crystal	space group	system	method	remark	result
Pd2InGa	P63/mmc	(11-20) surface, 8.3 Å film	r2SCAN	-	work function 4.49 eV
AgCrTe<sub>2</sub>	R-3m	-	LDA	-	magnetization M 0.75 μ_B/atom
SrMg<sub>4</sub>Ge<sub>3</sub>	P4/mmm	-	PBEsol	-	near-Fermi-level density of states (DOS, window half-width ≈ 0.4 eV) 0.205 states/eV per atom
MgCd<sub>4</sub>HgS<sub>6</sub>	Cm	neutral sulfur monovacancy (V<sub>S</sub>) (site 6 of 6), 36-atom supercell, referenced to the pure elements	r2SCAN	-	formation enthalpy 3.04 eV
Sc<sub>4</sub>NiCu<sub>3</sub>	P4/mmm	neutral scandium monovacancy (V<sub>Sc</sub>) (8-fold site), 32-atom supercell, referenced to the pure elements	PET-OMat-S (machine-learned potential)	-	formation enthalpy 2.25 eV
MnRh<sub>3</sub>Ga<sub>2</sub>	P-3m1	-	r2SCAN	doubtful: it includes the strain energy of another functional's geometry	formation energy from the elements -0.73 eV per atom
K2IrCl2Br4	C2/m	(110) surface, 11.5 Å film	HSE06	doubtful	calculated band gap 1.08 eV
Ni<sub>5</sub>ZnAl<sub>2</sub>	Cmmm	neutral zinc monovacancy (V<sub>Zn</sub>), 32-atom supercell, referenced to the pure elements	r2SCAN-L	doubtful: it includes the strain energy of another functional's geometry	formation enthalpy 1.83 eV